Relaxed structures from a DFT study of a free-standing (100) film of 6 cation layers cut from body-centred tetragonal (P42/mnm) ZnO; indexed on a 5.5 × 5.5 × 3.3 Å cell, 2×1 cell, with 4 H2O taken up on each face per 36 Å² cell

They can include metastable forms, forms that only their symmetry keeps from distorting, and reference structures, such as a clean host or a free molecule. Many lattices were held, and may come from another functional. Learned potentials proposed many of the starting structures, and made any amorphous part.

A film (16 H, 32 O and 24 Zn atoms), relaxed in r2SCAN+rVV10:
72
Lattice="6.5086 0 0 0 5.4922 0 0 0 34.4" pbc="T T F"
H 4.795 4.708 7.009
H 1.692 0.538 7.425
H 0.386 3.885 7.41
H 1.583 2.872 7.521
O 1.361 3.843 7.539
O 5.16 3.975 7.518
H 4.764 2.287 7.631
O 1.983 1.303 7.935
H 3.494 1.346 7.857
O 4.523 1.379 7.927
H 5.009 4.241 8.489
H 1.576 4.264 9.035
Zn 1.639 1.087 9.834
Zn 4.869 1.021 9.897
O 1.629 4.537 10.016
O 4.884 4.573 10.006
O 0.005 1.774 10.633
O 3.247 1.775 10.703
Zn 3.316 3.766 10.742
Zn 6.452 3.777 10.75
Zn 0.011 1.702 12.648
Zn 3.257 1.711 12.688
O 0.012 3.717 12.733
O 3.26 3.731 12.739
O 1.626 0.975 13.427
O 4.896 0.982 13.423
Zn 1.634 4.459 13.484
Zn 4.892 4.466 13.475
Zn 1.633 1.016 15.431
Zn 4.896 1.018 15.428
O 1.636 4.501 15.483
O 4.895 4.501 15.477
O 0.01 1.755 16.18
O 3.265 1.753 16.168
Zn 0.01 3.76 16.225
Zn 3.267 3.76 16.214
Zn 0.012 1.72 18.184
Zn 3.264 1.719 18.173
O 0.01 3.728 18.231
O 3.264 3.726 18.219
O 1.64 0.98 18.921
O 4.89 0.981 18.916
Zn 1.642 4.462 18.972
Zn 4.887 4.464 18.968
Zn 1.636 1.024 20.922
Zn 4.886 1.029 20.915
O 1.64 4.509 20.977
O 4.878 4.514 20.972
O 0.004 1.761 21.658
O 3.264 1.775 21.664
Zn 0.001 3.781 21.712
Zn 3.263 3.789 21.752
Zn 3.196 1.722 23.647
Zn 0.062 1.733 23.656
O 6.5 3.725 23.697
O 3.258 3.726 23.767
O 1.629 0.929 24.394
O 4.882 0.966 24.381
Zn 1.614 4.481 24.503
Zn 4.892 4.415 24.564
H 4.831 1.245 25.36
H 1.754 1.273 25.909
O 1.269 4.139 26.475
H 0.239 4.175 26.545
O 5.239 4.215 26.465
H 1.508 3.231 26.771
O 1.905 1.545 26.878
O 4.615 1.676 26.855
H 4.838 2.648 26.874
H 3.64 1.636 26.984
H 4.945 4.983 26.971
H 1.54 0.815 27.391

A film (16 H, 32 O and 24 Zn atoms), relaxed in r2SCAN+rVV10:
72
Lattice="6.5086 0 0 0 5.4922 0 0 0 34.1" pbc="T T F"
H 4.799 4.686 6.986
H 1.695 0.53 7.414
H 0.399 3.876 7.385
H 1.595 2.865 7.501
O 1.373 3.837 7.514
O 5.17 3.96 7.5
H 4.77 2.271 7.62
H 3.498 1.333 7.847
O 1.986 1.296 7.924
O 4.527 1.366 7.92
H 5.015 4.231 8.467
H 1.575 4.257 9.014
Zn 1.633 1.083 9.82
Zn 4.865 1.016 9.891
O 1.622 4.531 9.995
O 4.879 4.568 9.988
O 0.001 1.771 10.621
O 3.241 1.771 10.691
Zn 3.31 3.763 10.722
Zn 6.447 3.774 10.731
Zn 6.5 1.711 12.638
Zn 3.237 1.721 12.676
O 3.239 3.74 12.72
O 6.5 3.725 12.716
O 1.607 0.984 13.415
O 4.877 0.989 13.407
Zn 1.614 4.47 13.465
Zn 4.871 4.473 13.458
Zn 1.609 1.024 15.418
Zn 4.87 1.025 15.41
O 1.611 4.507 15.467
O 4.869 4.508 15.461
O 3.242 1.76 16.151
O 6.493 1.762 16.161
Zn 3.241 3.768 16.199
Zn 6.492 3.769 16.209
Zn 3.241 1.722 18.155
Zn 6.489 1.721 18.163
O 3.241 3.728 18.203
O 6.49 3.729 18.214
O 1.613 0.98 18.889
O 4.863 0.981 18.903
Zn 1.614 4.465 18.944
Zn 4.862 4.466 18.957
Zn 1.612 1.025 20.887
Zn 4.861 1.023 20.906
O 1.618 4.512 20.95
O 4.859 4.508 20.961
O 3.23 1.776 21.635
O 6.497 1.76 21.629
Zn 3.233 3.787 21.727
Zn 6.497 3.774 21.69
Zn 3.29 1.717 23.621
Zn 6.438 1.715 23.624
O 3.24 3.719 23.743
O 6.501 3.708 23.681
O 4.862 0.924 24.341
O 1.612 0.946 24.356
Zn 1.606 4.399 24.539
Zn 4.886 4.48 24.463
H 1.668 1.217 25.34
H 4.737 1.296 25.901
O 1.25 4.156 26.438
O 5.244 4.183 26.467
H 6.293 4.17 26.513
O 1.89 1.603 26.827
O 4.577 1.379 26.892
H 1.669 2.571 26.858
H 4.996 5.006 26.93
H 2.869 1.555 26.953
H 1.527 4.926 26.951
H 4.903 2.265 27.114

A film (16 H, 32 O and 24 Zn atoms), relaxed in r2SCAN+rVV10:
72
Lattice="6.5086 0 0 0 5.4922 0 0 0 34.4" pbc="T T F"
H 1.404 4.665 6.999
H 4.886 0.557 7.424
H 3.661 3.989 7.371
H 4.717 2.865 7.525
O 4.621 3.859 7.521
O 1.841 3.971 7.504
H 1.699 2.267 7.652
H 2.923 1.279 7.836
O 1.911 1.348 7.938
O 4.507 1.278 7.939
H 1.724 4.243 8.474
H 4.818 4.264 9.032
Zn 4.861 1.083 9.834
Zn 1.633 1.011 9.926
O 4.88 4.529 10.013
O 1.638 4.565 10.012
O 6.493 1.766 10.64
O 3.258 1.774 10.715
Zn 0.06 3.767 10.721
Zn 3.198 3.767 10.773
Zn 3.248 1.714 12.703
Zn 6.49 1.715 12.654
O 6.495 3.728 12.717
O 3.249 3.734 12.762
O 1.605 0.988 13.429
O 4.881 0.984 13.441
Zn 1.608 4.472 13.479
Zn 4.882 4.469 13.489
Zn 1.606 1.023 15.434
Zn 4.869 1.022 15.446
O 1.606 4.506 15.481
O 4.869 4.505 15.49
O 3.236 1.758 16.178
O 6.494 1.76 16.191
Zn 3.235 3.766 16.218
Zn 6.494 3.767 16.235
Zn 3.234 1.725 18.183
Zn 6.492 1.724 18.195
O 3.235 3.731 18.224
O 6.492 3.732 18.24
O 1.612 0.983 18.932
O 4.86 0.984 18.924
Zn 1.614 4.466 18.982
Zn 4.858 4.467 18.974
Zn 1.614 1.02 20.933
Zn 4.864 1.024 20.924
O 1.62 4.504 20.988
O 4.858 4.509 20.98
O 3.243 1.77 21.675
O 6.49 1.755 21.668
Zn 6.488 3.775 21.722
Zn 3.243 3.784 21.763
Zn 0.054 1.722 23.665
Zn 3.19 1.712 23.658
O 6.494 3.714 23.708
O 3.253 3.715 23.779
O 1.622 0.918 24.402
O 4.875 0.954 24.393
Zn 1.609 4.471 24.513
Zn 4.887 4.403 24.579
H 4.829 1.231 25.373
H 1.758 1.258 25.921
O 1.273 4.123 26.485
O 5.241 4.196 26.477
H 0.243 4.156 26.557
H 1.515 3.215 26.781
O 1.915 1.526 26.89
O 4.626 1.653 26.873
H 4.848 2.624 26.892
H 3.651 1.613 27.002
H 4.95 4.962 26.985
H 1.549 0.795 27.401
